Relaxed structures from a DFT study of RuCpEt(CO)2 adsorbed on bare Co(0001)

They can include metastable forms and reference structures, such as a clean host or a free molecule. Learned potentials proposed many of the starting structures, and made any amorphous part.

A slab (C9Co112H10O2Ru, net moment 199.4 μB), relaxed in r2SCAN+rVV10 with the first 56 atoms held:
134
Lattice="13.0347 0 0 -6.5174 11.2884 0 0 0 27" pbc="T T F"
Co 3.724 0.537 5
Co 10.242 0.537 5
Co -0.466 1.344 5
Co 6.052 1.344 5
Co 1.862 2.15 5
Co 8.38 2.15 5
Co 4.19 2.957 5
Co 10.707 2.957 5
Co 0 3.763 5
Co 6.517 3.763 5
Co 2.328 4.569 5
Co 8.845 4.569 5
Co -1.862 5.375 5
Co 4.655 5.375 5
Co 0.466 6.182 5
Co 6.983 6.182 5
Co -3.724 6.988 5
Co 2.793 6.988 5
Co -1.397 7.794 5
Co 5.121 7.794 5
Co 0.931 8.601 5
Co 7.448 8.601 5
Co -3.259 9.407 5
Co 3.259 9.407 5
Co -0.931 10.213 5
Co 5.586 10.213 5
Co -5.121 11.02 5
Co 1.397 11.02 5
Co 5.121 0.269 7.001
Co 11.638 0.269 7.001
Co 0.931 1.075 7.001
Co 7.448 1.075 7.001
Co 3.259 1.881 7.001
Co 9.776 1.881 7.001
Co -0.931 2.688 7.001
Co 5.586 2.688 7.001
Co 1.397 3.494 7.001
Co 7.914 3.494 7.001
Co 3.724 4.3 7.001
Co 10.242 4.3 7.001
Co -0.466 5.107 7.001
Co 6.052 5.107 7.001
Co 1.862 5.913 7.001
Co 8.38 5.913 7.001
Co -2.328 6.719 7.001
Co 4.19 6.719 7.001
Co 0 7.526 7.001
Co 6.517 7.526 7.001
Co -4.19 8.332 7.001
Co 2.328 8.332 7.001
Co -1.862 9.138 7.001
Co 4.655 9.138 7.001
Co 0.466 9.945 7.001
Co 6.983 9.945 7.001
Co -3.724 10.751 7.001
Co 2.793 10.751 7.001
Co 3.725 0.542 9.056
Co 10.237 0.538 9.065
Co -0.461 1.351 9.053
Co 6.054 1.354 9.058
Co 1.868 2.152 9.059
Co 8.38 2.164 9.056
Co 4.194 2.961 9.061
Co 10.714 2.963 9.054
Co 0.009 3.769 9.061
Co 6.521 3.772 9.056
Co 2.333 4.57 9.058
Co 8.852 4.577 9.051
Co -1.854 5.379 9.053
Co 4.656 5.386 9.064
Co 0.473 6.186 9.056
Co 6.985 6.203 9.06
Co -3.721 7.008 9.065
Co 2.804 6.994 9.056
Co -1.385 7.801 9.055
Co 5.132 7.798 9.077
Co 0.938 8.61 9.053
Co 7.457 8.612 9.126
Co -3.258 9.405 9.068
Co 3.27 9.425 9.087
Co -0.924 10.226 9.051
Co 5.595 10.212 9.077
Co -5.132 11.01 9.075
Co 1.415 11.027 9.072
Co 5.128 0.278 10.982
Co 11.655 0.305 10.958
Co 0.94 1.078 10.979
Co 7.441 1.094 10.974
Co 3.261 1.885 10.988
Co 9.773 1.912 10.966
Co -0.925 2.7 10.981
Co 5.582 2.697 10.989
Co 1.404 3.496 10.988
Co 7.91 3.504 10.985
Co 3.726 4.297 10.981
Co 10.251 4.308 10.982
Co -0.453 5.104 10.985
Co 6.06 5.107 10.967
Co 1.864 5.904 10.977
Co 8.381 5.894 10.957
Co -2.301 6.707 10.967
Co 4.192 6.713 11.005
Co 0.01 7.52 10.98
Co 2.311 8.301 10.969
Co -1.835 9.146 10.966
Co 0.462 9.948 10.971
Co -3.724 10.775 10.966
Co 6.5 7.523 11.069
Co -4.122 8.317 11.058
Co 4.648 9.142 11.053
Co 2.775 10.784 11.068
Co 6.986 9.936 11.151
C 7.53 8.855 12.64
C 4.113 9.806 12.677
O -4.417 8.526 13.11
O 3.212 10.448 13.177
H 12.537 0.214 13.3
Ru 5.696 8.78 13.438
H 4.158 6.125 13.489
H 6.824 6.036 13.852
C 4.738 6.789 14.119
C 6.063 10.822 14.161
C 6.144 6.733 14.322
H -4.8 10.863 14.257
H 5.198 11.052 14.784
C 4.221 7.851 14.916
C -5.668 11.034 14.896
H 3.189 8.164 14.96
C 6.501 7.758 15.249
H 0.909 0.782 15.251
H 7.496 7.966 15.607
C 5.304 8.438 15.619
H -5.566 10.387 15.771
H 5.235 9.269 16.303
